Calculated properties

Compound	Space group	Theory	Remark	Energy at which direct absorption first reaches 1 per micrometre [eV]	Computed excess of the optical onset over the energy gap [eV]	Energy at which direct absorption first reaches 10 per micrometre [eV]	Direct absorption coefficient at 589 nm [per μm]	Ideal solar conversion efficiency of a 0.5 micron thick PV cell without phonon-assisted absorption [%]
RaPtO3	P63mc, hexagonal	r2SCAN shifted to the HSE06 gap	-	4.13	0.45	4.56	0.00	0.0
RbLuP2S6	P-1, triclinic	r2SCAN shifted to the HSE06 gap	-	3.75	0.11	4.20	0.00	0.4
LuCr4Am3O12	Pm	r2SCAN+U shifted to the HSE06 gap	-	3.14	0.10	3.21	0.00	3.0
ZnCm2(SO4)2(TeO3)2	P-1, triclinic	r2SCAN shifted to the HSE06 gap	-	5.94	0.11	6.05	0.00	0.0
C16H14O10	P-1, triclinic	r2SCAN+rVV10 shifted to the HSE06 gap	-	3.62	0.29	3.62	0.00	0.7
CaGaTaO5	C2/c, monoclinic	r2SCAN shifted to the HSE06 gap	-	5.65	0.34	6.12	0.00	0.0
GdBiI6	C2	r2SCAN+rVV10 shifted to the HSE06 gap	-	3.71	0.25	4.24	0.00	0.5
CaSb2O4	P42/mbc, tetragonal	r2SCAN shifted to the HSE06 gap	-	4.08	0.48	4.43	0.00	0.0
KY(SeO3)2	Pnma, orthorhombic	r2SCAN shifted to the HSE06 gap	-	5.91	0.20	6.07	0.00	0.0
Ca2ZnWN4	Pmn21	r2SCAN shifted to the HSE06 gap	-	3.65	0.26	4.14	0.00	0.8
LaICl2	P21/m, monoclinic	r2SCAN+rVV10 shifted to the HSE06 gap	-	4.22	0.14	4.45	0.00	0.0
MnInBr2Cl	P21/m, monoclinic	r2SCAN+U+rVV10 shifted to the HSE06 gap	-	3.90	0.35	3.97	0.00	0.1
GdBi3V4O16	C222	r2SCAN shifted to the HSE06 gap	-	3.98	0.01	4.00	0.00	0.0
Pb7Br2F12	P-6, hexagonal	r2SCAN shifted to the HSE06 gap	-	5.25	0.06	5.49	0.00	0.0
C9H13NO6	P21, monoclinic	r2SCAN+rVV10 shifted to the HSE06 gap	-	7.05	0.02	7.40	0.00	0.0
C8H8F6N2O4S2	Cc, monoclinic	r2SCAN+rVV10 shifted to the HSE06 gap	-	5.80	0.00	5.97	0.00	0.0
Na2S2O7	P-1	r2SCAN shifted to the HSE06 gap	-	8.50	1.11	9.26	0.00	0.0
Al2Se2IBr	Cm	r2SCAN+rVV10 shifted to the HSE06 gap	-	3.98	1.19	4.88	0.00	0.9
C4H6DyFO6	C2/m, monoclinic	r2SCAN+rVV10 shifted to the HSE06 gap	4f levels left out	6.85	0.25	7.33	0.00	0.0
Sr2NdCu2NbO8	I4/mcm, tetragonal	r2SCAN shifted to the HSE06 gap	4f levels left out	3.17	0.57	3.30	0.00	2.3
CsCrUO6	P21/c	r2SCAN+U shifted to the HSE06 gap	-	3.50	0.00	4.49	0.00	1.2
C12H10Cl2HgN4O2	P2/c	r2SCAN+rVV10 shifted to the HSE06 gap	-	3.88	0.00	3.94	0.00	0.1
C12H10Cl2HgN4	P-1	r2SCAN+rVV10 shifted to the HSE06 gap	-	4.36	0.11	4.52	0.00	0.0
La3BiO4Br4	Pmm2, orthorhombic	r2SCAN+rVV10 shifted to the HSE06 gap	-	4.79	0.28	5.08	0.00	0.0